Computed values

(010)-oriented AuBaScSe3 surface in P2_1/m, 6.1 Å film by DFT (r2SCAN) -> theoretical minimum direct band gap 1.240 eV
(001)-oriented IrO6Sc2 surface in P4_2/mnm, 9.3 Å film by DFT-PBEsol -> electron work function 3.88 eV
Ba2IrO6Zn in Fm-3m, S substitutional on O (S_O), 16.7% S by hybrid DFT (HSE06) (remark: not the ground state) -> theoretical width of the largest electronic gap close to EF 1.597 eV, theoretical gap between the highest occupied and lowest unoccupied levels 1.597 eV, net spin magnetisation per cell 3 μ_B, maximum spin magnetic moment on a single atom 1.189 μ_B
(100)-oriented CdHg2Te3 surface in I-4m2, 9.2 Å film by HISS -> theoretical band gap Eg 1.72 eV